{"compound": "Ga5PAs4", "space_group": "R3m", "method": "PET-OMAD-S+D3(BJ) (machine-learned potential)", "compression modulus [GPa]": 73}
{"compound": "In2GaAlAs3P", "space_group": "Cm", "method": "PET-OMAD-S (machine-learned potential)", "compression modulus [GPa]": 62}
{"compound": "Bi4Sb2Te9", "space_group": "C2/m", "method": "MACE-MPA-0+D3(BJ) (machine-learned potential)", "compression modulus [GPa]": 39}
{"compound": "SnGeSi2O8", "space_group": "Cmm2", "method": "MACE-MPA-0 (machine-learned potential)", "compression modulus [GPa]": 229}
{"compound": "In2PAs", "space_group": "Pmn2_1", "method": "r2SCAN meta-GGA", "compression modulus [GPa]": 63}
{"compound": "Hf3TiC2N2", "space_group": "R3m", "method": "PET-OMAD-S (machine-learned potential)", "compression modulus [GPa]": 243}
{"compound": "wurtzite gallium monoarsenide", "method": "GFN1-xTB (tight binding)", "compression modulus [GPa]": 54, "measured": "GaAs (F-43m): bulk modulus = 76.9 GPa (extrapolated to 0 K)"}
{"compound": "CoNi2Fe", "space_group": "P4/mmm", "method": "PET-OMat-S (machine-learned potential)", "compression modulus [GPa]": 188}
{"compound": "LiMg4B3N6", "space_group": "Im-3m", "method": "PET-OMat-S (machine-learned potential)", "compression modulus [GPa]": 95}
{"compound": "GaAlPSb", "space_group": "P222_1", "method": "GGA-PBEsol", "compression modulus [GPa]": 66}
{"compound": "Be2Zn3O5", "space_group": "Imm2", "method": "MACE-MPA-0+D3(BJ) (machine-learned potential)", "compression modulus [GPa]": 151}
{"compound": "GeCu2O4", "space_group": "I-42m", "method": "GGA-PBE", "compression modulus [GPa]": 88}